First-principles data

Crystal; Symmetry; Case; Functional; Remark; Result
Bi3Pb; #8; -; rSCAN; doubtful; average band velocity magnitude at EF 7.860 10⁵ m/s
FePt2Ni; #123; -; DFT (PBEsol); -; "average band velocity magnitude at EF 3.488 10⁵ m/s; spin polarisation of the electronic states near the Fermi level -53.65 %; max. atomic spin moment ms 3.101 μ_B"
IrMnCoSi; #216; -; DFT (PBEsol); -; "average band velocity magnitude at EF 5.762 10⁵ m/s; arithmetic mean of the Voigt and Reuss shear moduli 87.63 GPa; Young's modulus (Voigt–Reuss–Hill average) 235.8 GPa; c11 326.4 GPa; c12 218.1 GPa; c44 121.0 GPa"
Fe2PBr; #166; -; DFT (r2SCAN); -; "average band velocity magnitude at EF 1.590 10⁵ m/s; max. atomic spin moment ms 1.088 μ_B"
NbN; Fm-3m; -; DFT (PBE); doubtful; average band velocity magnitude at EF 8.174 10⁵ m/s
NbC (niobium(IV) carbide); #194; lattice fixed to that of NbN; AM05; doubtful; average band velocity magnitude at EF 4.444 10⁵ m/s
Al2AsP; Imm2; -; optB88-vdW; doubtful; average band velocity magnitude at EF 8.916 10⁵ m/s
CuTi; Pm-3m; on the lattice of CuZr; WC; -; "average band velocity magnitude at EF 2.813 10⁵ m/s; max. atomic spin moment ms 0.618 μ_B"